PBEsol+DMFT predicts that La3RuZn2 (P4/mmm) (-2.4% biaxial strain in the (001) plane) has a long-time d-shell moment in the paramagnet (maximum over sites) of 0.135 μ_B, a largest instantaneous d-electron local moment of 1.502 μ_B and a ratio of the quasiparticle effective mass to the band mass of 1.042.
PBEsol+DMFT predicts that KFePb2O6 (R3) (remark: not the ground state) has a long-time d-shell moment in the paramagnet (maximum over sites) of 2.943 μ_B and a largest instantaneous d-electron local moment of 3.192 μ_B.
PBEsol+DMFT gives BaSrCrTaO6 (F-43m) (P = 6 GPa) (remark: not the ground state) a long-time d-shell moment in the paramagnet (maximum over sites) of 2.875 μ_B and a largest instantaneous d-electron local moment of 3.031 μ_B.
PBEsol+DMFT gives Ta2RuAl3 (R-3m) a long-time d-shell moment in the paramagnet (maximum over sites) of 0.105 μ_B, a largest instantaneous d-electron local moment of 1.442 μ_B and a ratio of the quasiparticle effective mass to the band mass of 1.045.
PBEsol+DMFT predicts that ZrNi2P2 (P-3m1) has a long-time d-shell moment in the paramagnet (maximum over sites) of 0.084 μ_B, a largest instantaneous d-electron local moment of 1.003 μ_B and a ratio of the quasiparticle effective mass to the band mass of 1.212.
PBEsol+DMFT predicts that TiAuAl (F-43m) (at the lattice parameters of ZrAuAl) has a long-time d-shell moment in the paramagnet (maximum over sites) of 0.069 μ_B and a largest instantaneous d-electron local moment of 1.655 μ_B.
PBEsol+DMFT predicts that TiZn2Sb (I-4m2) (at the lattice parameters of ZrZn2Sb) has a long-time d-shell moment in the paramagnet (maximum over sites) of 0.316 μ_B, a largest instantaneous d-electron local moment of 1.783 μ_B and a ratio of the quasiparticle effective mass to the band mass of 1.280.
PBEsol+DMFT gives Ba2CuO3 (Immm) (ε_[001] = -0.5%, uniaxial) a long-time d-shell moment in the paramagnet (maximum over sites) of 0.052 μ_B, a largest instantaneous d-electron local moment of 0.689 μ_B and a ratio of the quasiparticle effective mass to the band mass of 1.202.
PBEsol+DMFT predicts that Y2Mn4SnSi3 (Amm2) has a long-time d-shell moment in the paramagnet (maximum over sites) of 2.324 μ_B and a largest instantaneous d-electron local moment of 2.856 μ_B.
PBEsol+DMFT gives ZrTiZn10 (C2/m) a long-time d-shell moment in the paramagnet (maximum over sites) of 0.399 μ_B, a largest instantaneous d-electron local moment of 1.828 μ_B and a ratio of the quasiparticle effective mass to the band mass of 1.156.
PBEsol+DMFT predicts that CoIrNi4Cu2 (I4/mmm) has a long-time d-shell moment in the paramagnet (maximum over sites) of 0.911 μ_B, a largest instantaneous d-electron local moment of 1.657 μ_B and a ratio of the quasiparticle effective mass to the band mass of 1.847.
PBEsol+DMFT gives Ta3VC2 (Pm) a long-time d-shell moment in the paramagnet (maximum over sites) of 0.113 μ_B, a largest instantaneous d-electron local moment of 1.779 μ_B and a ratio of the quasiparticle effective mass to the band mass of 1.098.
PBEsol+DMFT predicts that Co2ZnSn (Fm-3m) (+1.6% biaxial strain parallel to (110)) has a long-time d-shell moment in the paramagnet (maximum over sites) of 0.297 μ_B, a largest instantaneous d-electron local moment of 1.367 μ_B and a ratio of the quasiparticle effective mass to the band mass of 1.696.
PBEsol+DMFT predicts that hexagonal TiB2 (uniaxially strained by -2.25% along [11-20], zero transverse strain) has a long-time d-shell moment in the paramagnet (maximum over sites) of 0.058 μ_B, a largest instantaneous d-electron local moment of 1.553 μ_B and a ratio of the quasiparticle effective mass to the band mass of 1.084.
PBEsol+DMFT predicts that FeAsTe (P2_1/c) has a long-time d-shell moment in the paramagnet (maximum over sites) of 0.000 μ_B and a largest instantaneous d-electron local moment of 1.603 μ_B.
PBEsol+DMFT predicts that CrMn2Ni (Fm-3m) (biaxially strained by +3.6% in the (001) plane, cell otherwise fixed) has a long-time d-shell moment in the paramagnet (maximum over sites) of 2.432 μ_B and a largest instantaneous d-electron local moment of 2.992 μ_B.